tetragonal Al1 Ga1 Sb2 (P-4m2, #115), +3% uniaxial strain along [110] | WC | theoretical band gap: 0.31 eV
hexagonal Al1 Ga1 In2 S6 (P-6m2, #187), at 2 GPa | HSE06@PBE | theoretical band gap: 1.45 eV
Bi1 Cl1 Te1, freestanding sheet, -1.6% uniaxial strain along a shortest lattice vector | HSE06+D3(BJ) | theoretical band gap: 2.47 eV
tetragonal Al1 O6 Sr2 Ta1 (P4/mmm, #123) | HSE06@PBE | theoretical band gap: 2.97 eV